Calculations on La3MgIn3 [C2/m] with DFT (r2SCAN) yield a mean Bader charge (La) of 1.29 e, a mean Bader charge (Mg) of 1.26 e and a mean Bader charge (In) of -1.71 e.
Calculations on SrAg4Ga [Cmmm] with DFT (r2SCAN) yield a mean Bader charge (Sr) of 1.42 e, a mean Bader charge (Ag) of -0.35 e and a mean Bader charge (Ga) of 0.00 e.
With DFT (r2SCAN), we obtain for BaMg2IrGa [P4/mmm] a mean Bader charge (Ba) of 1.07 e, a mean Bader charge (Mg) of 1.32 e, a mean Bader charge (Ir) of -3.62 e and a mean Bader charge (Ga) of -0.10 e.
Calculations on CaAgAl2 [R-3m] with DFT (r2SCAN) yield a mean Bader charge (Ca) of 1.33 e, a mean Bader charge (Ag) of -1.43 e and a mean Bader charge (Al) of 0.05 e.
With DFT (r2SCAN), we obtain for Ag7Zr6F31 [R-3] a mean Bader charge (Ag) of 0.83 e, a mean Bader charge (Zr) of 2.91 e and a mean Bader charge (F) of -0.75 e.
With DFT (r2SCAN), we obtain for Hf3PSe3 [I4132] a mean Bader charge (Hf) of 1.84 e, a mean Bader charge (P) of -2.06 e and a mean Bader charge (Se) of -1.16 e.
With r²SCAN+U, we obtain for Li2MnSiO4 (dilithium manganese silicate) [Pnma] a mean Bader charge (Li) of 0.89 e, a mean Bader charge (Mn) of 1.49 e, a mean Bader charge (Si) of 3.30 e and a mean Bader charge (O) of -1.65 e.
Calculations on CaGaNbO5 [C2/c] with DFT (r2SCAN) yield a mean Bader charge (Ca) of 1.65 e, a mean Bader charge (Ga) of 1.95 e, a mean Bader charge (Nb) of 2.93 e and a mean Bader charge (O) of -1.31 e.
With r²SCAN+rVV10, we obtain for NaIrH2Cl8 [C2/m] a mean Bader charge (Na) of 0.88 e, a mean Bader charge (Ir) of 1.39 e, a mean Bader charge (H) of 0.36 e and a mean Bader charge (Cl) of -0.37 e.
Calculations on C12H13CsO9 [P-1] with r²SCAN+rVV10 yield a mean Bader charge (Cs) of 0.92 e, a mean Bader charge (H) of 0.28 e, a mean Bader charge (C) of 0.57 e and a mean Bader charge (O) of -1.26 e.
Calculations on BaCu2S2 [Pnma] with DFT (r2SCAN) yield a mean Bader charge (Ba) of 1.40 e, a mean Bader charge (Cu) of 0.41 e and a mean Bader charge (S) of -1.11 e.
Calculations on Pu2NiSb4 [P-4m2] with r²SCAN+rVV10 yield a mean Bader charge (Pu) of 1.36 e, a mean Bader charge (Ni) of -0.51 e and a mean Bader charge (Sb) of -0.55 e.